Calculated properties

N12 gives La4SbSeS2 (Pmmm) (remark: doubtful: it includes the strain energy of another functional's geometry) an energy of mixing from La4SbSe3 and La4SbS3 in the Pmmm structure of 20.99 meV/atom.